SrAg5In7 in Imm2 was studied in DFT-r2SCAN, where its states at the Fermi level equals 0.29 per eV per atom.

Within r²SCAN+rVV10, Ba2RuIrGe2 in P-4m2, no. 115 is found to have a states at the Fermi level of 0.54 per eV per atom.

Within DFT-r2SCAN, V2Pd5Pt4 in P2/m is found to have a states at the Fermi level of 0.86 per eV per atom.

Within DFT-r2SCAN, Sr2Cu3Zn5 in P-4m2, no. 115 is found to have a states at the Fermi level of 0.41 per eV per atom.

Within DFT-r2SCAN, CaRhPtGe2 in I-4m2, no. 119 is found to have a states at the Fermi level of 0.51 per eV per atom.

Co3Rh3Pt2 in Pmmm was studied in DFT-r2SCAN, where its states at the Fermi level equals 0.90 per eV per atom.

Sr12As5N2 in C2/m, no. 12 was studied in r²SCAN+rVV10, where its states at the Fermi level equals 0.22 per eV per atom.

Ti2V4In3C3 in C2/c, no. 15 was studied in DFT-r2SCAN, where its states at the Fermi level equals 0.59 per eV per atom.

FePd2Pt8 in C2/m, no. 12 was studied in DFT-r2SCAN, where its states at the Fermi level equals 1.00 per eV per atom.

Within DFT-r2SCAN, Sc5Ni2Ag in I4/mcm, no. 140 is found to have a states at the Fermi level of 0.85 per eV per atom.

Within DFT-r2SCAN, Y4Mg3In in R-3m, no. 166 is found to have a states at the Fermi level of 0.92 per eV per atom.

Within DFT-r2SCAN, BaLaAg10 in Pmmm, no. 47 is found to have a states at the Fermi level of 0.47 per eV per atom.

Y3TiFe8 in R3m, no. 160 was studied in DFT-r2SCAN, where its states at the Fermi level equals 0.47 per eV per atom.

Within r²SCAN+rVV10, triclinic iridium ditelluride in P-1, no. 2 is found to have a states at the Fermi level of 0.29 per eV per atom.

Within r²SCAN+rVV10, Ca3MgN2 in C2/m, no. 12 is found to have a states at the Fermi level of 0.25 per eV per atom.

Zr2FeZn in P4/mmm, no. 123 was studied in DFT-r2SCAN, where its states at the Fermi level equals 0.72 per eV per atom.

Sc3RuIn3Sn2 in P-62m was studied in DFT-r2SCAN, where its states at the Fermi level equals 0.24 per eV per atom.

Ni5ZnSe in P4/mmm was studied in DFT-r2SCAN, where its states at the Fermi level equals 0.30 per eV per atom.

Ti2Rh5Sn in Pbam was studied in DFT-r2SCAN, where its states at the Fermi level equals 0.38 per eV per atom.

Within DFT-r2SCAN, LaY2Ni2 in C2/c, no. 15 is found to have a states at the Fermi level of 0.75 per eV per atom.

Cu11Al9 in C2/m, no. 12 was studied in DFT-r2SCAN, where its states at the Fermi level equals 0.22 per eV per atom.

Within DFT-r2SCAN, CaHf2ZrN4 in Imma, no. 74 is found to have a states at the Fermi level of 0.20 per eV per atom.

Within DFT-r2SCAN, Ti4GaSnN2 in P-6m2, no. 187 is found to have a states at the Fermi level of 0.49 per eV per atom.

Within DFT-r2SCAN, Ca5Sn3O in I4/mcm, no. 140 is found to have a states at the Fermi level of 0.44 per eV per atom.